Calculated properties

tetragonal ZrSiS(001)/tetragonal ZnSnP2(100)
functional: r2SCAN+rVV10
remark: this method failed a lab check: work of separation
work of separation: 0.230 J/m²

orthorhombic AlGaN2(100) [wurtzite (11-20)]/tetragonal ZnGeP2(100)
functional: r2SCAN+rVV10
work of separation: 1.57 J/m²
shortest distance across: 1.89 Å
interface dipole: 0.390 eV

trigonal Co2AlSi2(0001)/hexagonal Zn(0001)
functional: r2SCAN+rVV10
work of separation: 1.52 J/m²
shortest distance across: 2.46 Å
contact potential: 0.898 eV

hexagonal ThIr5(0001)/orthorhombic GeF2(101)
functional: r2SCAN+rVV10
remark: this method failed a lab check: work of separation
work of separation: 1.78 J/m²

cubic NaCl(110)/cubic BAs(110)
functional: r2SCAN+rVV10
work of separation: 0.298 J/m²
shortest distance across: 1.92 Å
interface dipole: -1.34 eV

P21/m ZrS3(001) on P4/nmm BaHI(001)
functional: r2SCAN+rVV10
work of separation: 0.196 J/m²
shortest distance across: 3.55 Å
interface dipole: -0.0849 eV

tetragonal Ca4Sb2O(001)/cubic PbSe(100)
functional: r2SCAN+rVV10
work of separation: 0.615 J/m²
shortest distance across: 2.92 Å
interface dipole: -0.220 eV

cubic Ti3AlN(100)/orthorhombic PtSi(011)
functional: r2SCAN+rVV10
work of separation: 2.80 J/m²
shortest distance across: 2.41 Å
contact potential: -0.860 eV